DFT results

We ran r²SCAN+rVV10 on Bi(0001) on LaScO3(100) (orthorhombic perovskite structure) (remark: this method failed a lab check: a work of adhesion's change between two substrates) and found that its work of separation is 0.420 J/m², its work of adhesion (at most twice the metal's surface energy) is 0.415 J/m² and its contact angle is 70.4 degrees.